Computed values

LAK on r2SCAN geometries run on amorphous InGaZnO4 (cooled at 270 K/ps), O vacancy (charge +1; the missing O was bonded to 2 In and 1 Ga; nearest metals In at 2.0 Å, In at 2.1 Å, Ga at 2.3 Å, Ga at 3.5 Å and In at 3.8 Å) (remark: not checked against measurements; a learned potential made the glass; this form is never the stable one in HSE06) finished: standard deviation of the whole ESR pattern from In, Ga and H hyperfine splittings = 461.8 mT, standard deviation of the whole ESR pattern from In, Ga and H hyperfine splittings (without the nucleus that adds most) = 25.2 mT, participation ratio of the spin (as a share of a cell of about 170 atoms) = 0.034